DFT results

[r2SCAN ΔSCF] amorphous oxide of Ga and Zn in the atomic ratio 1:5, Zn atom (neighbours O at 1.92, 1.97 and 2.07 Å; H at 1.61 Å; nearest metal Zn at 2.76 Å; 1.61 Å from the defect) at interstitial H (charge -1; as H on metal; nearest metals Zn at 1.6 Å, Zn at 1.7 Å, Zn at 2.7 Å, Zn at 2.9 Å and Zn at 3.0 Å) (remark: not checked against measurements; a learned potential made the glass; usually not the lowest form at this charge; includes a lasting rearrangement of the glass; without the cell's charged background, about 0.2 eV higher per unit of positive charge): core-level Zn 2p binding-energy shift (relative to its element's mean in the defect-free film) = 0.37 eV
[HSE06 ΔSCF on r2SCAN geometries] amorphous oxide of In and Zn in the atomic ratio 1:2, Zn atom (with a share of the trapped electrons; neighbours O at 1.99, 2.00 and 2.02 Å; nearest metal Zn at 2.48 Å; 1.78 Å from the defect) at an O vacancy (charge 0; the missing O was bonded to 4 Zn; nearest metals Zn at 1.6 Å, Zn at 1.7 Å, Zn at 1.8 Å, Zn at 2.4 Å and Zn at 3.4 Å) (remark: not checked against measurements; a learned potential made the glass): core-level Zn 2p binding-energy shift (relative to its element's mean in the defect-free film) = -0.12 eV